| Compound | Symmetry | Method | Remark | ΔH_f [eV/atom] | expt. |
|---|---|---|---|---|---|
| vacancy-ordered double perovskite Cs₂SnI₆ | - | PET-MAD-S 1.6 (machine-learned potential) | - | -1.24 | - |
| monoclinic ScIn₄AlN₆ | Pm | LDA | doubtful: it includes the strain energy of another functional's geometry | -0.58 | - |
| monoclinic RbBS₃ | P2₁/c | MS2 | doubtful: it includes the strain energy of another functional's geometry | -0.85 | - |
| rocksalt AlN | - | LAK | doubtful: it includes the strain energy of another functional's geometry | -1.39 | AlN (hexagonal, P63mc): formation enthalpy -318.6 kJ/mol |
| tetragonal KNaGa₃ | I4/mmm | LDA | - | -0.14 | - |
| PbSb2Te4 | R-3m | LDA | doubtful: it includes the strain energy of another functional's geometry | -0.16 | - |
| rhombohedral In₂ScAlO₆ | R3 | PBE | doubtful: it includes the strain energy of another functional's geometry | -2.35 | - |
| orthorhombic ordered K₀.₆Na₀.₄Cl | Immm | PBEsol | - | -1.92 | - |
| Ni5Pd3Si2Ge6 | Pm | r²SCAN | - | -0.33 | - |
| trigonal Au₃AgIn | P3m1 | PET-MAD-S 1.6 (machine-learned potential) | - | -0.06 | - |
| tetragonal ordered Zr₀.₅Ti₀.₅O₂ | I4₁/a | PBEsol | - | -3.34 | ZrTiO4 (Pbcn): formation enthalpy -2024.1 kJ/mol (298 K) |
| orthorhombic ScNb₂VB₄ | Amm2 | MACE-MPA-0 (machine-learned potential) | - | -0.68 | - |